Li8O(BO3)2 (space group P-1) by HSE06 => theoretical least direct gap 6.42 eV
Cs2AuBi (space group Cmcm) by HSE06 => theoretical least direct gap 1.50 eV
Sr2FeRuO6 (space group C2/m) by r2SCAN => theoretical least direct gap 0.52 eV
CsBaF3 (space group R3c) by r²SCAN0 => theoretical least direct gap 8.79 eV, density 4.40 g/cm³, energy above competing phases 62 meV/atom
LiCH3 (space group I-43m) by HSE06 => theoretical least direct gap 4.80 eV
Cs2NaTlBr6 (space group Fm-3m) by HSE06 => theoretical least direct gap 1.93 eV
CaTiF5 (space group C2/c) by r2SCAN => theoretical least direct gap 0.99 eV
CsPdPtSe3 (space group C2/m) by HSE06 => theoretical least direct gap 1.82 eV
Rb2SnBr4Cl2 (space group I4/mmm) by HSEsol => theoretical least direct gap 2.63 eV, theoretical band gap with spin-orbit coupling 2.58 eV, density 3.94 g/cm³, energy above competing phases 4 meV/atom
TlOF (space group Imm2) by HSE06 => theoretical least direct gap 1.38 eV
CsTmZnTe3 (space group Cmcm) by r2SCAN (remark: 4f levels left out) => theoretical least direct gap 1.77 eV
KAl(CO3)2 (space group R-3) by HSE06 => theoretical least direct gap 7.14 eV
sodium silanide (space group R3m) by r2SCAN => theoretical least direct gap 2.84 eV
lithium nickel vanadate (space group Imma) by r²SCAN+U => theoretical least direct gap 3.04 eV
K2HfTe3 (space group Cmc21) by PBE => theoretical least direct gap 1.24 eV
PbZnF6 (space group R-3) by HSE06 => theoretical least direct gap 4.37 eV